Simulation summary

r2SCAN+rVV10 on rescaled rev-vdW-DF2 geometries gives subsurface interstitial Cl under the Si-terminated Mo3Si(110) surface (1.5 Cl atoms/nm², most stable site 2.15 to 4.3 Å deep) (remark: the same calculation in rev-vdW-DF2 missed its lab check on pure metals) a Cl absorption energy relative to gas-phase HCl − ½ H₂ (negative = exothermic) of 7.71 eV and an energy relative to adsorbed Cl of 8.73 eV.
r2SCAN on HSE06 geometries gives Ga on Si's site next to Ge on Si's site in alpha-quartz SiO2 (P3221) (charge +1, spin 1, about C1 symmetry, nucleus: O with 2 Si at 1.59 to 1.64 Å, 4.88 Å from the atom with the most spin) (remark: in a test radical the isotropic part was over 25% off the all-electron value) a ¹⁷O isotropic hyperfine coupling constant of -3.54 MHz and a uniaxial hyperfine constant b of the oxygen-17 nucleus (A∥ = a + 2b) of -7.08 MHz.
r2SCAN predicts that the complex formed by a Si-for-As substitution and the Li interstitial in GaAs (net charge 0 e) has a ⟨q_Bader⟩ over 3 Ga atoms at 2.3 Å from the defect centre of 0.46 e, a ⟨q_Bader⟩ over 3 As atoms at 3.2 Å from the defect centre of -0.81 e, a Bader charge on a single Ga atom at 3.6 Å from the defect centre of 0.54 e, a ⟨q_Bader⟩ over 3 Ga atoms at 3.8 Å from the defect centre of 0.63 e, a Bader charge on a single As atom at 4.2 Å from the defect centre of -0.66 e and a ⟨q_Bader⟩ over 3 As atoms at 5.0 Å from the defect centre of -0.67 e.
harmonic transition-state theory on optB88-vdW//rev-vdW-DF2 predicts that the splitting of surface-bound SiHI₃ into surface-bound SiI₃ and one hydrogen adatom on the nickel/silicon-terminated (010) face of NiSi (b the shortest axis, c the longest) (remark: the same calculation in rev-vdW-DF2 missed its lab check on barriers; an adsorbate has partly split; no saddle was found on the path; a reactant or product has no intact minimum) has a log₁₀(k_−1/s⁻¹), reverse step, per site with θ = 1 for each reacting adsorbate, T = 300 °C of 9.8.
r2SCAN+rVV10 predicts that a C atom (in C2H5O; bonded to 3 H and C) of the adsorbed product of the step OH* + EtOH → OEt* + H2O on hydroxylated bixbyite In2O3(111), with 3.4 bridging OH per nm² (coverage 0.56 per nm²) (remark: the product may have lower forms) has an internuclear distance of the carbon-hydrogen bond of 1.09 angstrom, a bond length d(C-C) of 1.52 angstrom and a height relative to the topmost heavy atom of the surface before adsorption of 1.8 angstrom.
r2SCAN predicts that an In atom (bonded to 6 O; 3.38 Å from the defect) at interstitial H (charge -1; as a hydroxyl; nearest metals In at 2.4 Å, In at 2.7 Å, In at 2.8 Å, Ga at 2.9 Å and In at 3.4 Å) in amorphous 10:1:1 indium-gallium-zinc oxide (remark: such values missed their lab check, which had only other elements; a learned potential made the glass; the structure isn't a minimum in HSE06; it may ionize in a larger cell; metals trap two of the electrons, and in HSE06 such forms are almost never as stable as charge +1; includes a lasting rearrangement of the glass) has a ¹¹⁵In NQCC (C_Q) of -303 MHz and a quadrupolar asymmetry of 0.50.
RPBE//r2SCAN+rVV10 gives the reaction O-H* + WF6 → O-WF5* + HF (first ligand exchange) on hydroxylated monoclinic ZrO2(001), with 7.5 bridging OH per nm² (1.07 nm² cell) (remark: not checked against measurements) a ΔE_ads of the pre-reaction complex (negative when bound) of 0.28 eV, a reaction energy from separated reactants to separated products of 0.08 eV, an energy change on going from infinitely separated reactants to surface-bound products, before any desorb of -0.12 eV and a gaseous product desorption energy of 0.21 eV.
LAK on r2SCAN geometries gives an In atom (bonded to 5 O and 1 H; to 6 O without the defect; 1.95 Å from the defect) at an O vacancy holding one H (charge -1; as H on metal; the missing O was bonded to 2 In and 1 Ga; nearest metals In at 1.9 Å, In at 2.1 Å, Ga at 2.4 Å, Ga at 3.3 Å and Ga at 3.4 Å) in amorphous In-Ga-Zn oxide (In:Ga:Zn = 3:2:1) (remark: such values missed their lab check, which had only other elements; a learned potential made the glass; it may ionize in a larger cell; metals trap two of the electrons, and in HSE06 such forms are almost never as stable as charge +1) a ¹¹⁵In NQCC (C_Q) of 88 MHz.
ωB97M-V//ωB97X-D3(BJ) predicts that the post-reactive complex for Zr(CH₃)F₃ + Al(CH₃)₃ → Zr(CH₃)₂F₂ + Al(CH₃)₂F (ligand exchange, gas phase) (S = 0) (remark: not checked against measurements) has a relative enthalpy ΔH at 298 K (isolated reactants taken as zero) of -121.3 kJ mol⁻¹.
PBE0-D3(BJ)/SMD//B3LYP-D4 gives aqueous scission of the Si-Si bond in SiF₂-Si by HF₂⁻ together with NH₄⁺ on the edge of a 10-atom silicon cage terminated with H, a cluster model of Si (100) (associative mechanism, not the lowest pathway located, 3 additional explicit waters, preformed etchant complex at 1 mol/L) (remark: this method missed its lab check; rough, as a constrained structure stands in for a saddle) an overall free-energy barrier ΔG‡ (25 °C, largest climb from the reactants or any earlier minimum) of 57.2 kJ mol⁻¹.
PBEsol on r2SCAN geometries gives Ir diffusion via vacancies in ZrB₂ (P6/mmm) (Zr-site substitutional–vacancy pair, vacancy also on the Zr site) (remark: the same calculation in r2SCAN missed its lab check; may not be converged with the cell's size) an extrinsic diffusion activation energy (fixed vacancy concentration) of 4.26 eV.
r2SCAN gives a Zn atom (bonded to 5 O; 3.90 Å from the defect) at an O vacancy holding one H (charge -1; as H on metal; the missing O was bonded to 4 Zn; nearest metals Zn at 1.7 Å, Zn at 1.7 Å, Zn at 1.9 Å, Zn at 2.3 Å and Zn at 3.2 Å) in amorphous In-Zn oxide (In:Zn = 1:2) (remark: such values missed their lab check; a learned potential made the glass; it may ionize in a larger cell; metals trap two of the electrons, and in HSE06 such forms are almost never as stable as charge +1) a C_Q(⁶⁷Zn) of 13.5 MHz and a quadrupolar asymmetry of 0.48.
optB88-vdW//rev-vdW-DF2 predicts that SiH3SiH2SiH2 adsorbed on Ru/Si-terminated CsCl-type RuSi(110) precovered with 3.1 PF3 per nm² (0.97 nm² cell) (remark: the same calculation in rev-vdW-DF2 missed its lab check on clean surfaces; an adsorbate has partly split) has a formation energy referenced to gas-phase SiH₄ and H₂ of -1.77 eV and a change in adsorption energy relative to the clean surface (positive = weaker binding) of 1.16 eV.
HSE06-D3//r2SCAN+rVV10 gives CH4 adsorbed on hydroxylated tetragonal SrTiO3(001), SrO-ended, with 3.3 OH that bridge two Sr and 3.3 lattice OH per nm² (coverage 0.83 per nm², intact) (remark: not checked against measurements; the real surface's reconstruction is left out; the surface is metastable, as it has a lower form) an E_ads (negative for stable adsorption) of -0.27 eV.
BEEF-vdW on rev-vdW-DF2 geometries gives an ordered monolayer of the amine C4H11N (R-NH2 → RNH2*, R = butyl) on hexagonal La₂O₃, clean (0001) surface (molecular coverage 2.99 nm⁻², 2 per periodic cell) (remark: this kind of calculation missed its lab check; such changes were mostly too negative) a ΔΦ (vacuum level shift, no band bending) of -1.18 eV.
CCSD(T)//ωB97X-D3(BJ) predicts that the gas-phase dissociative ionization e⁻ + Ti(vinyl)4 → Ti(vinyl)3⁺ + C2H3 + 2 e⁻ (remark: not checked against measurements) has a thermochemical onset at 0 K of 8.85 eV.